First-principles data

At the PET-OMat-S (machine-learned potential) level, TiTaSiGe (Pmmm, No. 47) shows a volume per atom of 16.0 Å3/atom.
At the PET-OMat-S+D3(BJ) (machine-learned potential) level, Ga₆TeS₂Se₃ (P321, No. 150) (-3.6% isotropic strain within the (0001) plane) shows a volume per atom of 23.2 Å3/atom.